First-principles data

We ran DD-PBE0 on HSE06 geometries on Ru on Si's site in 4H-SiC (P63mc) (4H polytype, charge -1, spin 1/2, on the hexagonal site of Si, about Cs symmetry, nucleus: Si with 4 C at 1.87 to 1.90 Å, 3.09 Å from the atom with the most spin, mean of 2 alike) and found that its spin-up minus spin-down electron count in the atom's Voronoi cell is 0.009 electrons.

We ran r²SCAN on HSE06 geometries on a $\mathrm{Os_{Mg}}$ center in magnesium oxide (MgO) (charge +1, spin 1/2, about D4h symmetry, nucleus: Os with 6 O at 2.07 to 2.14 Å, part of the defect and with the most spin) and found that its spin-up minus spin-down electron count in the atom's Voronoi cell is 0.756 electrons.

We ran r²SCAN on HSE06 geometries on the ($\mathrm{S_{O}}$ + $\mathrm{Na_{i}}$) complex in quartz (silica) (P3$_{2}$21) (charge 0, spin 1/2, about C1 symmetry, nucleus: Si with 4 O at 1.59 to 1.62 Å, 3.14 Å from the atom with the most spin) and found that its spin-up minus spin-down electron count in the atom's Voronoi cell is 0.013 electrons.

We ran HSE on the ($\mathrm{Mg_{Hf}}$ + $\mathrm{V_{O}}$) complex in o-hafnium oxide (Pca2$_{1}$) (charge +1, spin 1/2, on the O site with 3 Hf at a mean 2.10 Å, about C1 symmetry, nucleus: Hf with 7 O at 2.04 to 2.24 Å, 2.24 Å from the atom with the most spin) (remark: this charge is never the stable one; the electron may be partly the host's own) and found that its spin-up minus spin-down electron count in the atom's Voronoi cell is -0.011 electrons, its integrated p spin density inside the atomic PAW sphere is -0.001 electrons and its d-projected spin magnetization within the atom's PAW sphere is -0.011 electrons.

We ran PBEsol on HSE06 geometries on O on P's site next to Si on Ga's site in zinc-blende GaP (F-43m) (charge +1, spin 1/2, about Cs symmetry, nucleus: Si with 1 O at 1.64 Å and 3 P at 2.27 to 2.34 Å, part of the defect, 3.9 Å from the atom with the most spin) (remark: this charge is never the stable one) and found that its spin-up minus spin-down electron count in the atom's Voronoi cell is 0.024 electrons.

When the ($\mathrm{P_{Ge}}$ + $\mathrm{Sb_{Si}}$) complex in zinc-blende SiGe (an ordered alloy, charge +1, spin 1/2, about C3v symmetry, nucleus: Si with 4 Ge at 2.38 to 2.40 Å, 6.44 Å from the atom with the most spin, mean of 3 alike) is calculated with r²SCAN on HSE06 geometries, the spin-up minus spin-down electron count in the atom's Voronoi cell is 0.019 electrons.

We ran DD-PBE0 on HSE06 geometries on the ($\mathrm{Au_{Si}}$ + $\mathrm{Sb_{Si}}$) complex in silicon (Si) (charge -1, spin 1/2, about Cs symmetry, nucleus: Si with 4 Si at 2.34 to 2.36 Å, 5.82 Å from the atom with the most spin, mean of 2 alike) and found that its spin-up minus spin-down electron count in the atom's Voronoi cell is 0.015 electrons.

We ran r²SCAN on HSE06 geometries on the ($\mathrm{Ga_{Hf}}$ + $\mathrm{Ga_{Hf}}$) complex in HZO (HfZrO$_{4}$) (Pc) (polar orthorhombic phase, Hf and Zr in alternate (001) planes, charge -1, spin 1/2, about C1 symmetry, nucleus: Hf with 7 O at 2.04 to 2.31 Å, 3.6 Å from the atom with the most spin) (remark: this charge is never the stable one) and found that its spin-up minus spin-down electron count in the atom's Voronoi cell is 0.000 electrons.

When the ($\mathrm{N_{O}}$ + $\mathrm{V_{O}}$) complex in C-type yttrium oxide (charge 0, spin 1/2, about C1 symmetry, nucleus: Y with 4 O at 2.19 to 2.38 Å and 1 N at 2.20 Å, 3.71 Å from the atom with the most spin) is calculated with HSE, the spin-up minus spin-down electron count in the atom's Voronoi cell is 0.116 electrons, the s-orbital spin population in the atom's PAW sphere is 0.003 electrons, the integrated p spin density inside the atomic PAW sphere is 0.022 electrons, the d-projected spin magnetization within the atom's PAW sphere is 0.027 electrons and the f-orbital spin population in the atom's PAW sphere is 0.003 electrons.

We ran HSE on the ($\mathrm{F_{O}}$ + $\mathrm{Y_{Zr}}$) complex in monoclinic zirconia (charge -1, spin 1/2, on the O site with 3 Zr at a mean 2.09 Å, about C1 symmetry, nucleus: Y with 6 O at 2.16 to 2.34 Å and 1 F at 2.24 Å, part of the defect, 4.24 Å from the atom with the most spin) and found that its spin-up minus spin-down electron count in the atom's Voronoi cell is 0.000 electrons.

When a $\mathrm{Hg_{Si}}$ center in beta-silicon nitride (charge +1, spin 3/2, about C1 symmetry, nucleus: Si with 4 N at 1.71 to 1.74 Å, 3.66 Å from the atom with the most spin) is calculated with DD-PBE0 on HSE06 geometries (remark: the ground state is unsure), the spin-up minus spin-down electron count in the atom's Voronoi cell is 0.002 electrons.

We ran HSE on Ge on P's site in zinc-blende InP (F-43m) (charge 0, spin 1/2, about C1 symmetry, nucleus: P with 4 In at 2.55 to 2.58 Å, 4.13 Å from the atom with the most spin) (remark: sensitive to the k-mesh) and found that its spin-up minus spin-down electron count in the atom's Voronoi cell is 0.041 electrons, its s-orbital spin population in the atom's PAW sphere is 0.001 electrons and its integrated p spin density inside the atomic PAW sphere is 0.024 electrons.

We ran HSE on the ($\mathrm{Ga_{As}}$ + $\mathrm{Ga_{As}}$) complex in gallium arsenide (GaAs) (charge -1, spin 1/2, about C1 symmetry, nucleus: Ga with 4 Ga at 2.37 to 2.53 Å, part of the defect, 3.59 Å from the atom with the most spin) (remark: sensitive to the k-mesh) and found that its spin-up minus spin-down electron count in the atom's Voronoi cell is -0.001 electrons.

We ran HSE on the ($\mathrm{C_{O}}$ + $\mathrm{F_{O}}$) complex in cubic indium oxide (charge 0, spin 1/2, about C1 symmetry, nucleus: In with 4 O at 2.11 to 2.23 Å and 1 C at 2.17 Å, 2.17 Å from the atom with the most spin) (remark: this charge is never the stable one) and found that its spin-up minus spin-down electron count in the atom's Voronoi cell is 0.018 electrons, its s-orbital spin population in the atom's PAW sphere is 0.003 electrons, its integrated p spin density inside the atomic PAW sphere is 0.012 electrons and its d-projected spin magnetization within the atom's PAW sphere is 0.006 electrons.

When the ($\mathrm{C_{N}}$ + $\mathrm{P_{Si}}$) complex in sinoite (disilicon dinitride oxide) (charge +1, spin 1/2, about C1 symmetry, nucleus: P with 1 O at 1.56 Å, 2 N at 1.63 to 1.65 Å and 1 C at 1.73 Å, part of the defect, 1.73 Å from the atom with the most spin) is calculated with DD-PBE0 on HSE06 geometries, the spin-up minus spin-down electron count in the atom's Voronoi cell is 0.018 electrons.

We ran PBEsol on HSE06 geometries on the ($\mathrm{Y_{Al}}$ + $\mathrm{Y_{Al}}$) complex in alpha-alumina (R$\bar{3}$c) (charge +1, spin 1/2, about C1 symmetry, nucleus: Y with 8 O at 2.07 to 3.00 Å, part of the defect, 4.12 Å from the atom with the most spin) and found that its spin-up minus spin-down electron count in the atom's Voronoi cell is 0.012 electrons.